{"compound": "K2PdC2 (potassium palladium carbide)", "space_group": "P-3m1, #164", "method": "GGA-PBE", "remark": "doubtful", "hole eff. mass (directional harmonic avg.) [m_0]": 0.760}
{"compound": "CdHg2Te3 (cadmium mercury telluride)", "space_group": "C2, #5", "method": "PET-OMat-S (machine-learned potential)", "ΔEf [eV atom⁻¹]": -0.2}
{"compound": "TiSiO4 (titanium orthosilicate)", "space_group": "F-43m, #216", "system": "at 4 GPa", "method": "GGA-PBEsol", "remark": "without LO-TO splitting", "highest optical phonon frequency at Γ [cm-1]": 1122}
{"compound": "NiSi (nickel monosilicide)", "space_group": "P63/mmc, #194", "system": "initialized in the wurtzite phase", "method": "GGA-PBEsol", "ΔEf [eV atom⁻¹]": 0.0, "lab value": "NiSi (Pnma): formation enthalpy -85.9 kJ/mol"}